| Compound | Space group | Case | Theory | Surface energy per unit area [J m⁻²] |
|---|---|---|---|---|
| In4AsSb3 | C2/m | (010) surface, 4.2 Å film | PET-OMat-S (machine-learned potential) | 0.26 |